Computed values

| compound | space group | case | functional | remark | formation energy [eV] |
|---|---|---|---|---|---|
| WMoS2Se2 | P-6m2 | neutral Se vacancy, 24-atom cell, from the pure elements | MACE-MPA-0 (machine-learned potential) | doubtful: it includes the strain energy of another functional's geometry | 2.06 |
| PtPdSi | I-4m2 | neutral palladium vacancy (VPd), 24-atom cell, chemical potentials of the pure elements | MACE-MPA-0 (machine-learned potential) | doubtful | 1.40 |
| Nb2AlC MAX phase | P63/mmc | neutral C interstitial, 32-atom cell, from the pure elements | PET-MAD-S 1.6 (machine-learned potential) | - | 0.62 |
| ordered InP₀.₅Sb₀.₅ | R3m | neutral antimony antisite on the phosphorus site (SbP), 28-atom cell, chemical potentials of the pure elements | PBE | doubtful: it includes the strain energy of another functional's geometry | 0.39 |
| Li2SiO3 | Cmc21 | neutral O interstitial, 48-atom cell, from the pure elements | PBEsol+D3 | doubtful: it includes the strain energy of another functional's geometry | 1.62 |
| Li4PbSe2I2 | P4/mmm | neutral Pb vacancy, 36-atom cell, from the pure elements | PBE | doubtful: it includes the strain energy of another functional's geometry | 2.38 |
| Sn2Si3C2Ge3 | P1 | neutral C vacancy (next to 1 Si), 30-atom cell, from the pure elements | r2SCAN | doubtful: it includes the strain energy of another functional's geometry | -0.14 |
| CuAgAl₂Se₄ | I-4 | neutral copper vacancy (VCu), 32-atom cell, chemical potentials of the pure elements | PBE+D3(BJ) | doubtful: it includes the strain energy of another functional's geometry | 0.45 |